DFT results

Cd3Zn3S4Se2 [P3m1] (-1% biaxial strain in the (0001) plane) was studied in PBE, where its directionally averaged hole effective mass (harmonic mean) equals 0.395 m0, its ΔE vs. the undeformed cell equals 1.827 meV atom⁻¹ and its average in-plane stress (σxx + σyy)/2 (tensile > 0) equals -1.029 GPa.
Within PBEsol, tetragonal hafnium silicate [I41md] is found to have a directionally averaged hole effective mass (harmonic mean) of 1.681 m0.
CdZnTi2O6 [R3] (-0.5% biaxial strain in the (0001) plane) was studied in PBEsol (remark: doubtful), where its directionally averaged hole effective mass (harmonic mean) equals 1.647 m0.
monoclinic Ag2BiO3 [Pc] ([100]–[010] shear strain: +3.38%) was studied in r2SCAN, where its directionally averaged hole effective mass (harmonic mean) equals 1.228 m0, its ΔE vs. the undeformed cell equals 1.058 meV atom⁻¹ and its tangential stress equals 0.659 GPa.
H2CdSnO4 [Pm] was studied in PBEsol (remark: doubtful), where its directionally averaged hole effective mass (harmonic mean) equals 1.986 m0.
Within TPSS, monoclinic InGaAl4N6 [Cm] (-3% equibiaxial strain in (010)) is found to have a directionally averaged hole effective mass (harmonic mean) of 0.603 m0.
Within SCAN, In2GaP2As [Imm2] is found to have a directionally averaged hole effective mass (harmonic mean) of 0.156 m0.
Within LAK, rhombohedral InAlB2N4 [R3m] is found to have a directionally averaged hole effective mass (harmonic mean) of 0.850 m0.